First-principles data

formula & symmetry & case & theory & theoretical largest gap near E$_{F}$ [eV] & theoretical E$_{LUMO}$ − E$_{HOMO}$ [eV] \\
\hline
WMo3S6Se2 & Imm2 & neutral S vacancy (site 2 of 3), 24-atom cell & mTASK & 0.526 & 0.526 \\
GaIn$_{2}$P$_{2}$Sb & Cm, no. 8 & substitutional Mg impurity at the In site (Mg$_{In}$) (next to 3 P and 1 Sb), 1 in 12 & DFT-r2SCAN & 0.273 & 0.000 \\